Computed values

We ran rev-vdW-DF2 on adsorbed HfI4 on bare Cu(111) (intact molecule, surface coverage 1.14 nm^-2) and found that its shortest bond from adsorbate Hf to surface Cu is 2.43 Å.